Simulation summary

With r2SCAN-D4/SMD//B3LYP-D4, we obtain for the splitting of the Si–H bond of the silicon-mimicking cluster Si(SiH₃)₂(OH)-H by a water molecule with H₃PO₄ assisting in aqueous media (with 3 extra explicit water molecules and 1 M etchant, via an associative route) (remark: this method missed its lab check) a Gibbs free energy of the reactant complex relative to the separated reactants at 25 °C of 12.2 kJ/mol, a G_rel of the 1st TS (Si–O formation with 2-fold H transfer, 25 °C, separated reactants as reference) of 88.0 kJ/mol, a relative free energy ΔG of the adduct IM1 at 25 °C (separated reactants taken as zero) of 80.8 kJ/mol, a G_rel of intermediate 2 (adduct, 25 °C, reference: reactants at infinite separation) of 92.5 kJ/mol, a ΔG_rel(TS3) vs. separated reactants, Si-H dissociation plus H transfer, 25 °C of 85.8 kJ/mol and a relative free energy of the product complex (PC) at 25 °C, with the sum of the isolated reactants set to zero of -58.5 kJ/mol.
Calculations on the H₃PO₄-aided aqueous reaction of water with the SiO₂ model cluster SiF₃-OSiF₃ that breaks the Si–O bond (with 3 extra explicit water molecules and 1 M etchant, via an associative route) with PBE0-D3(BJ)/SMD//B3LYP-D4 (remark: this method missed its lab check) yield a Gibbs free energy of the reactant complex relative to the separated reactants at 25 °C of 28.8 kJ/mol, a free energy of the Si–O bond-forming transition state TS1 relative to the isolated reactants at 25 °C of 38.1 kJ/mol, a relative free energy ΔG of the adduct IM1 at 25 °C (separated reactants taken as zero) of 5.5 kJ/mol, a G_rel of intermediate 2 (adduct, 25 °C, reference: reactants at infinite separation) of 3.6 kJ/mol, a Gibbs free energy of TS3 (Si-O bond cleavage and H transfer) relative to the separated reactants at 25 °C of 15.7 kJ/mol and a relative free energy of the product complex (PC) at 25 °C, with the sum of the isolated reactants set to zero of 8.9 kJ/mol.
Calculations on the reaction of Si(SiH₃)₂F-H with H₃O⁺ in water that cleaves the Si-H bond by acid hydrolysis (cluster model of silicon) (with 3 extra explicit water molecules and 1 M etchant, via an associative route) with LC-ωPBE-D3(BJ)/SMD//B3LYP-D4 (remark: this method missed its lab check; probably too high, as the hydronium must stay beside the bond) yield a Gibbs free energy of the reactant complex relative to the separated reactants at 25 °C of 34.8 kJ/mol, a relative Gibbs energy of the intermediate adduct (25 °C, separated reactants taken as zero) of 61.7 kJ/mol, a relative Gibbs free energy of transition state 2 at 25 °C (Si–H bond cleavage plus 2 H transfers, separated reactants = 0) of 109.7 kJ/mol and a relative free energy of the product complex (PC) at 25 °C, with the sum of the isolated reactants set to zero of -31.0 kJ/mol.
With DLPNO-CCSD(T)/CBS//B3LYP-D4 plus ωB97M-V/SMD solvation, we obtain for the aqueous cleavage of the Si-Cl bond of Si(SiH3)3-Cl (a cluster model of silicon after a halogen's etch) by HF2⁻ (2 further explicit waters, etchant at 1 mol/L, associative path) (remark: this method missed its lab check) a Gibbs free energy of the reactant complex relative to the separated reactants at 25 °C of 22.5 kJ/mol, a relative Gibbs energy of the intermediate adduct (25 °C, separated reactants taken as zero) of -4.8 kJ/mol and a relative free energy of the product complex (PC) at 25 °C, with the sum of the isolated reactants set to zero of -19.0 kJ/mol.